HSE06 ΔSCF on r2SCAN+rVV10 geometries gives a surface Hf atom (bonded to 3 O and 4 F, and to O of the adsorbate; 2.1 Å below the adsorbate-free surface's top heavy atom) beside intact adsorbed HCOOH on fluorinated (1̄11) face of monoclinic-phase HfO₂ carrying 18.3 fluorine atoms per square nanometer (0.76 nm⁻² coverage) (remark: its lab check passed, but had no case like this; the surface is metastable, as it has a lower form; its calibration, in a metal, may not carry over; a bond of the surface opens; less sure for a transition metal in a compound) a core-level Hf 4f7/2 binding energy (from the vacuum level of the adsorbate-free surface, calibrated to one measured line) of 25.01 eV.
HSE06 ΔSCF on r2SCAN+rVV10 geometries gives a Hf atom (in C2H7HfO2; bonded to H and 2 O, and to 2 O of the surface) of the adsorbed product of the step O-Hf(OMe)3* → O-HfH(OMe)2* + H2C=O (earlier: Hf(OMe)4 monomer binds at O-H and loses OMe as MeOH) on α-cristobalite SiO₂ (101) with silanol number αOH = 4.9 nm⁻² (single silanols) (0.61 nm⁻² coverage) (remark: its lab check passed, but had no case like this; its calibration, in a metal, may not carry over; the product may have lower forms; less sure for a transition metal in a compound) a core-level Hf 4f7/2 binding energy (from the vacuum level of the adsorbate-free surface, calibrated to one measured line) of 22.30 eV.